DFT results

crystal & symmetry & case & theory & remark & result \\
\hline
Ag4Hf3S8 & P4332 & - & r²SCAN+rVV10 & - & computed band-gap energy 1.4 eV \\
MgLi$_2$SiTe$_4$ & I$\bar{4}$ & - & r²SCAN+rVV10 & - & formation energy -0.7 eV per atom \\
K$_{2}$Mg$_{3}$Mo$_{6}$O$_{16}$ & P$\bar{3}$m1 & - & HSE06 hybrid DFT & - & computed band-gap energy 2.8 eV \\
LaAlN$_{2}$ & P3$_{1}$21 & (11$\bar{2}$1) surface plane & r2SCAN meta-GGA & may be polar & γ$_{surf}$ 1.8 J m-2 \\
KBaSrYTi$_{4}$O$_{12}$ & Pmm2 & - & HSE06 hybrid DFT & - & formation energy -3.2 eV per atom \\
TaSbO$_{5}$ & P2$_{1}$/c & (100) surface plane & r2SCAN meta-GGA & - & ionization potential (IP) 7.5 eV \\
Ca$_{5}$YWO$_{7}$F$_{5}$ & P1 & - & HSE06 hybrid DFT & - & computed E$_{g}$ (direct) 5.11 eV; computed band-gap energy (incl. SOC) 5.00 eV \\
ThRu$_{3}$ & Pmma & - & r2SCAN meta-GGA & - & mass per unit volume 12.32 g/cc; energy above the convex hull of competing phases 106 meV/atom; atomization energy per atom 6.37 eV per atom; electronic density of states at the Fermi level N(E$_{F}$) 0.74 per eV per atom \\
NiZn3 & P63/mmc & - & r2SCAN meta-GGA & - & magnetization M 0.0 Bohr magnetons per atom \\
LaZnPO & P4/nmm & - & r2SCAN meta-GGA & - & bulk modulus B 80 GPa \\
Ta2MoOs & Fm-3m & - & r2SCAN meta-GGA & - & mass per unit volume 16.60 g/cc; energy above the convex hull of competing phases -85 meV/atom; atomization energy per atom 7.87 eV per atom; electronic density of states at the Fermi level N(E$_{F}$) 0.25 per eV per atom \\
Ra$_{4}$TiO$_{6}$ & C2/m & - & HSE06 hybrid DFT & - & computed E$_{g}$ (direct) 3.50 eV \\
Ba2V2O7 & P-1 & - & r2SCAN meta-GGA & - & bulk modulus B 47 GPa \\
SnSi9 & Imm2 & (031) surface & r2SCAN meta-GGA & may be polar & γ$_{surf}$ 1.4 J m-2 \\
CeNiRhAs2 & P4/nmm & - & r2SCAN meta-GGA & - & atomic volume 17 Å³/atom \\
Nb$_{4}$Fe$_{5}$Ni$_{2}$Si & C2/m & (001) surface plane & r2SCAN meta-GGA & - & work function 4.1 eV \\